Simulation summary

compound  symmetry  system  functional  surface energy [J/m^2]
Ag2 Mg1 Se4 Te1 (110)  Imma, no. 74  5.6 Å thick film  PBEsol  0.26